Simulation summary

Within r2SCAN, PtFe4 (#166) is found to have a calculated energy gap of 0.00 eV.
Within G0W0 with spin-orbit coupling, tetragonal thallium indium selenide (#140) is found to have a calculated energy gap of 1.45 eV. When TlInSe2 (I4/mcm) is measured, the band gap is 1.1 eV.